the Co-Pd compound CoPd₂ (space group Immm, orthorhombic) (+2.25% equibiaxial strain in (001)) was studied in DFT (LDA), where its net spin moment equals 0.87 μB per atom.
Within DFT-PBEsol, Fe2 La2 O3 S2 (space group I4/mmm, tetragonal) (remark: doubtful: two programs disagree under PBEsol) is found to have a net spin moment of 0.84 μB per atom.
GdInCl6 (space group C2/c) was studied in r2SCAN+D3(BJ), where its net spin moment equals 0.88 μB per atom.
Within LAK, FeAlSn (space group I4mm) (remark: doubtful: the run may have ended in a false, metastable or unconverged electronic or spin state) is found to have a net spin moment of 0.39 μB per atom.
Li₂MnCl₄ (lithium manganese chloride) (space group I4̄2m, tetragonal) (+0.8% equibiaxial strain in (001)) was studied in DFT (r2SCAN), where its net spin moment equals 0.71 μB per atom.
MnFe5Ga4 (space group P4/mmm) (+1.12% shear strain between [100] and [001]) was studied in OFR2, where its net spin moment equals 0.47 μB per atom.
RbLi₂CrO₄ (rubidium lithium chromium oxide) (space group I4̄2m, tetragonal) (alternating spin-up and spin-down (110) planes) was studied in vdW-DF-cx, where its net spin moment equals 0.00 μB per atom.
Within hybrid DFT (HSE06), Ni2 O7 P1 V1 (space group Cm, monoclinic) (UUD spin structure) is found to have a net spin moment of 0.12 μB per atom.
Within DFT (r2SCAN), NiPtAgCuTi4 (space group Pmm2) is found to have a net spin moment of 0.41 μB per atom.
the Zr-Pd-Mn-Al compound Zr₂PdMn₃Al₂ (space group P3m1, trigonal) (-1.6% equibiaxial strain in (101̄0)) was studied in DFT-PBEsol, where its net spin moment equals 0.87 μB per atom.
Within DFT (LDA), the Co-Cu compound CoCu (space group P3m1, trigonal) is found to have a net spin moment of 0.76 μB per atom.
MnGe₂ (manganese germanide) (space group I4/mmm, tetragonal) was studied in DFT (LDA), where its net spin moment equals 0.32 μB per atom.
Within DFT (LDA), the Mn-Au-Cu-Ga compound MnAu₄CuGa₂ (space group P4/mmm, tetragonal) (in the unit cell of MnRh₄CuGa₂) is found to have a net spin moment of 0.40 μB per atom.
Within r2SCAN+SOC, Mo₂IrO₆ (molybdenum iridium oxide) (space group P3̄m1, trigonal) (remark: not the ground state) is found to have a net spin moment of 0.44 μB per atom.
the Mn-Au-Mg compound MnAu₄Mg₃ (space group I4/mmm, tetragonal) (+1.5% equibiaxial strain in (001)) was studied in DFT-PBEsol, where its net spin moment equals 0.50 μB per atom.
Within DFT-PBEsol, Mn3 O8 Sb1 Zn2 (space group R3̄m, rhombohedral) (remark: not the ground state) is found to have a net spin moment of 0.99 μB per atom.
Co₅SnAs₂ (cobalt tin arsenide) (space group Immm, orthorhombic) was studied in DFT-PBEsol, where its net spin moment equals 0.07 μB per atom.
CoPtPdCu (space group F-43m) was studied in AM05, where its net spin moment equals 0.64 μB per atom.
Within DFT-PBEsol, the Pu-In compound PuIn₂ (space group Cmmm, orthorhombic) (+2.25% equibiaxial strain in (100)) (remark: not the ground state) is found to have a net spin moment of 0.00 μB per atom.
Cu₂CoSnSe₄ (copper cobalt tin selenide) (space group I4̄2m, tetragonal) was studied in DFT (r2SCAN), where its net spin moment equals 0.37 μB per atom.
Within rev-vdW-DF2, the V-Au compound VAu₄ (space group C2/m, monoclinic) is found to have a net spin moment of 0.00 μB per atom. In experiments on VAu4 (Ni4Mo type, I4/m), the saturation moment per atom is 0.184 μB.
the Mn-Co-Ni compound Mn₃Co₂Ni₇ (space group Pmmm, orthorhombic) (-1.5% uniaxial strain parallel to [100]) was studied in DFT-PBEsol, where its net spin moment equals 1.12 μB per atom.
Within DFT (r2SCAN), C4 Si3 V1 (space group R3m, rhombohedral) (in the unit cell of NbSi₃C₄) is found to have a net spin moment of 0.12 μB per atom.
Ba2VO3 (space group C2/m) was studied in DFT (LDA), where its net spin moment equals 0.00 μB per atom.
Within vdW-DF-cx, B2 FeRh is found to have a net spin moment of 2.10 μB per atom. In the lab, it shows a saturation moment per atom of 1.85 μB (CsCl-type, polycrystal, 52.0 at.% Rh; high-temperature ferromagnetic phase, extrapolated to 0 K, magnetization).
Within DFT-PBEsol, Li₂PbCrO₄ (lithium lead chromium oxide) (space group I4̄2m, tetragonal) is found to have a net spin moment of 0.25 μB per atom.
Within DFT (LDA), PtCuO₄ (platinum copper oxide) (space group I4₁md, tetragonal) is found to have a net spin moment of 0.01 μB per atom.
Within DFT (r2SCAN), CoC₄N₂H₄Br₂ (space group Cmmm, orthorhombic) is found to have a net spin moment of 0.23 μB per atom.
Within DFT-PBEsol, Rb₂AuNiF₆ (rubidium gold nickel fluoride) (space group Fm3̄m, cubic) (in the unit cell of Rb₂AgNiF₆) is found to have a net spin moment of 0.10 μB per atom.
Within optPBE-vdW, RuCo₂AlC (ruthenium cobalt aluminum carbide) (space group P4/mmm, tetragonal) is found to have a net spin moment of 0.19 μB per atom.
CuMn₂Se₄ (copper manganese selenide) (space group C2/m, monoclinic) was studied in DFT (r2SCAN), where its net spin moment equals 1.00 μB per atom.
Within DFT (r2SCAN), Mo₂TiS₆ (molybdenum titanium sulfide) (space group P3̄1m, trigonal) (in the unit cell of Hf₂TiS₆) is found to have a net spin moment of 0.44 μB per atom.